monoclinic ordered Ti₀.₇₅Zr₀.₂₅O₂ [Pm]; r²SCAN; mean distance from the Zr site to its 5 nearest neighbours: 2.028 Å